Simulation summary

* Ge, N_Ge–Oᵢ, at the measured lattice, charge +1, atom: Ge with 1 O at 1.76 Å, 1 N at 2.04 Å and 2 Ge at 2.51 Å, 1.8 Å from the defect: r²SCAN ΔSCF (remark: such values missed their lab check; one k-point can split like atoms by about 0.3 eV; less sure, as charge may have moved towards the hole) core-hole screening component of the germanium 2p XPS chemical shift vs. the defect-free crystal 0.37 eV
* TiO₂ (anatase, 16 f.u.) with Al on 1 of the Ti sites and 1 Li in interstitial positions, lowest in energy of the arrangements tried, cell shape and volume relaxed, space group C2: r²SCAN+rVV10 (remark: not checked against measurements) length of the shortest cell axis 3.783 Å, median cell edge length 3.783 Å, longest unit-cell edge 9.453 Å, volume per formula unit 33.83 Å³, maximum atomic displacement from ideal positions 0.08 Å
* a-InGaO (In:Ga = 1:1), In atom (neighbours O at 2.06, 2.11, 2.14, 2.23, 2.29 and 2.40 Å; nearest metal Ga at 2.99 Å; 5.51 Å from the defect) at an O vacancy (charge +1; the missing O was bonded to 2 In and 1 Ga; nearest metals In at 2.0 Å, Ga at 3.1 Å, In at 3.1 Å, Ga at 3.2 Å and Ga at 3.2 Å): r²SCAN (remark: not checked against measurements; a learned potential made the glass; this method's Ga and In couplings were 30 to 70% too small in two measured radicals; the isotropic part lacks core polarization; this form is never the stable one in HSE06) ¹¹⁵In isotropic hyperfine coupling constant 53.3 MHz, principal ¹¹⁵In hyperfine coupling constant of least magnitude 51.7 MHz, A_mid(¹¹⁵In) (hyperfine principal value of intermediate magnitude) 52.1 MHz, principal hyperfine parameter A_ii of ¹¹⁵In (largest in magnitude) 56.2 MHz
* monoclinic (P21/c) ZrO2 with Sm on 12.5% of the cation sites and compensating vacancies on 3.12% of the O sites, stress-free, one quasi-random Zr28Sm4O62 cell: GGA-PBEsol (remark: not checked against measurements) average high-frequency dielectric constant ε_∞ 5.15
* layered hexagonal (held flat) GaN with Sc on 25% of the cation sites, with the dopants filling whole columns along c, stress-free, Ga36Sc12N48 cell: r²SCAN+rVV10 unit-cell parameter a 3.416 Å, lattice parameter c 4.561 Å
* the reaction CH3OH* → CH3O* + H* on Rh(111) precovered with 3.0 CH2CHCH2 per nm², 1.01 nm² cell: RPBE//rev-vdW-DF2 (remark: it binds differently on the clean surface) coverage-induced shift of the transition-state energy from its clean-surface value, both relative to the gas phase 0.30 eV
* a-InGaZnO (In:Ga:Zn = 1:1:2), O atom (bonded to 1 In and 3 Zn; 3.74 Å from the defect) at an O vacancy holding two H (charge 0; as two H on metals; the missing O was bonded to 1 In and 3 Zn; nearest metals Zn at 1.8 Å, In at 2.1 Å, Zn at 2.1 Å, Zn at 2.6 Å and Zn at 3.5 Å): r²SCAN (remark: not checked against measurements; a learned potential made the glass; with the core hole its sign may differ) initial-state contribution to the O 1s binding energy shift from the average over O atoms in the defect-free film 0.16 eV, ΔE_B(O 1s, initial state) with respect to the same site in the defect-free cell 0.14 eV
* a-InGaZnO (In:Ga:Zn = 2:1:2), Ga atom (with a share of the trapped electrons; neighbours O at 1.90, 1.91 and 1.92 Å; nearest metal Ga at 2.57 Å; 1.36 Å from the defect) at an O vacancy (charge 0; the missing O was bonded to 2 Ga and 1 Zn; nearest metals Ga at 1.4 Å, Ga at 1.7 Å, Zn at 2.0 Å, Zn at 3.0 Å and In at 3.2 Å): r²SCAN (remark: not checked against measurements; a learned potential made the glass; with the core hole its sign may differ) initial-state contribution to the Ga 1s binding energy shift from the average over Ga atoms in the defect-free film 0.45 eV, ΔE_B(Ga 1s, initial state) with respect to the same site in the defect-free cell 0.27 eV
* methylated amorphous SiO₂ with 2.8 × 10¹⁴ Si-CH₃/cm² and 1.4 × 10¹⁴ OH/cm² (SiOCH model), reaction [C2H3O2]* + HfCl4 → Cl* + [C2H3O2]HfCl3 at a full inhibitor layer of acetic acid (bound by AcOH + OH* → C2H3O2* + H2O; 0.7 per nm²), surface cell area 1.45 nm²: r²SCAN+rVV10 (remark: one patch of a glass that a learned potential made; the slab may have a lower form) QTAIM charge of the reacting Si atom at the transition state 3.29 e, QTAIM charge of the reacting O atom at the transition state -1.28 e, QTAIM charge of the reacting Hf atom at the transition state 2.49 e, QTAIM charge of the reacting Cl atom at the transition state -0.76 e
* HfCp(NMe2)3 adsorbed on amorphous InGaZnO4 with 6.9 OH per nm², molecular adsorption, coverage 0.86 nm⁻²: r²SCAN+rVV10 (remark: one small patch, and a learned potential made the glass; the surface is metastable, as it has a lower form) energy cost of deforming the surface to its adsorbed geometry 1.57 eV, adsorbate distortion energy 1.82 eV, interaction energy of the deformed adsorbate and surface -5.88 eV, E_c^nl contribution to E_ads -0.97 eV
* anatase TiO2 with 1 Zr for Ti in 8 formula units, (001) film at -2% biaxial strain, space group P1: r²SCAN+rVV10 (remark: not checked against measurements) theoretical energy band gap 2.78 eV
* extra Mo atom in amorphous fluorosilicate glass (SiOF) with 7% F, charge: 0, configurational average over supercells: r²SCAN+rVV10 on r²SCAN geometries (remark: not checked against measurements; the glass is a bond-switching model; a saddle is unconfirmed) migration barrier over 10 Å from the lowest-energy site 2.34 eV